Within r²SCAN, cubic Fe₅Hf in F4̄3m (under 5 GPa) is found to have a lowest optical phonon at the zone centre (negative if imaginary) of 170.7 cm⁻¹.
AgCuMgSnTe4 in I-4 (-2% uniaxial strain along [001]) was studied in PBEsol, where its lowest optical phonon at the zone centre (negative if imaginary) equals 32.43 cm⁻¹.
Within LDA, VNi2Zn in P4/mmm is found to have a lowest optical phonon at the zone centre (negative if imaginary) of 162.4 cm⁻¹.
LiNbO3-type MgSiO₃ was studied in PET-OMat-S (machine-learned potential), where its lowest optical phonon at the zone centre (negative if imaginary) equals 260.2 cm⁻¹, its mean lattice thermal conductivity at 300 K equals 15.23 W/(m K), its lattice thermal conductivity across the c axis at 300 K equals 15.63 W/(m K), its lattice thermal conductivity along the c axis at 300 K equals 14.41 W/(m K) and its mean lattice thermal conductivity at 300 K with a single isotope of each element equals 15.42 W/(m K). When MgSiO3 (enstatite, Pbca) is measured, the thermal conductivity is 4.34 W/(m K) (293 K) and the thermal conductivity is 4.47 W/(m K) (293 K).
beta-AuSe in C2/m (+0.5% uniaxial strain parallel to [001]) was studied in r²SCAN+D3(BJ), where its lowest optical phonon at the zone centre (negative if imaginary) equals 53.41 cm⁻¹.
rhombohedral Cd₄S₂SeTe in R3m (+1.5% [11̄00] uniaxial strain, lateral dimensions fixed) was studied in PBEsol, where its lowest optical phonon at the zone centre (negative if imaginary) equals 24.97 cm⁻¹.
Within PBEsol, tetragonal Mg₂CuPd in P4/mmm is found to have a lowest optical phonon at the zone centre (negative if imaginary) of 45.31 cm⁻¹.
Within r²SCAN, chalcopyrite ZnGeAs₂ is found to have a lowest optical phonon at the zone centre (negative if imaginary) of 74.74 cm⁻¹.
ScAgPtZn in F-43m was studied in LDA, where its lowest optical phonon at the zone centre (negative if imaginary) equals 102.8 cm⁻¹.
Within EAM (force field), tetragonal Co₃Ni₂Ag in P4/mmm (remark: doubtful: it relaxed to a cell whose proportions differ from the given one's by over 8%) is found to have a lowest optical phonon at the zone centre (negative if imaginary) of 83.59 cm⁻¹.
tetragonal Ta₂SrSi₂C in P4/mmm was studied in HSE06, where its lowest optical phonon at the zone centre (negative if imaginary) equals 120.8 cm⁻¹.
tetragonal Ti₂Nb₂GeSi in P4mm was studied in r²SCAN, where its lowest optical phonon at the zone centre (negative if imaginary) equals 104.2 cm⁻¹.